Calculated properties

rev-vdW-DF2 predicts that SiH4 on Br-precovered Mo(110) (3.6 Br/nm²) (1.12 nm² cell) (remark: an adsorbed state may be short-lived; it may split as it lands) has a nearest-neighbour Si_ads–Mo_surf distance of 2.51 Å, a nearest-neighbour H_ads–Mo_surf distance of 1.81 Å and a longest Si–H bond in the adsorbed species of 1.78 Å.
rev-vdW-DF2 predicts that SiHCl2(ads) on Mo3Si(110) with Si termination has a nearest-neighbour Si_ads–Mo_surf distance of 2.49 Å, a nearest-neighbour distance from adsorbate Si to surface Si of 2.75 Å, a nearest-neighbour H_ads–Mo_surf distance of 1.85 Å, an internal Cl-Si bond length of the adsorbate of 2.12 Å and an internal Si-H bond length of the adsorbate of 1.69 Å.
rev-vdW-DF2 gives SiF2 adsorbed on Si-terminated Mo5Si3(110) a nearest-neighbour Si_ads–Mo_surf distance of 2.51 Å and an internal F-Si bond length of the adsorbate of 1.62 Å.
rev-vdW-DF2 gives SiFI2 adsorbed on Si-terminated hexagonal MoSi2(10-11) (remark: an adsorbate has partly split) a nearest-neighbour Si_ads–Mo_surf distance of 2.46 Å, a nearest-neighbour distance from adsorbate Si to surface Si of 2.90 Å, a nearest-neighbour I_ads–Si_surf distance of 2.69 Å, an internal F-Si bond length of the adsorbate of 1.64 Å and a longest Si–I bond in the adsorbed species of 2.95 Å.